First-principles data

amorphous form of InGaZnO4, Zn atom (bonded to 4 O and 1 H; to 4 O without the defect; 1.82 Å from the defect) at interstitial H (charge -1; as H on metal; nearest metals Zn at 1.7 Å, Zn at 1.8 Å, Ga at 3.0 Å, Ga at 3.0 Å and Zn at 3.2 Å) by r2SCAN meta-GGA (remark: such values missed their lab check; a learned potential made the glass; usually not the lowest form at this charge) → ⁶⁷Zn quadrupole coupling C_Q (eQV_zz/h) 13.1 MHz, electric field gradient asymmetry parameter 0.49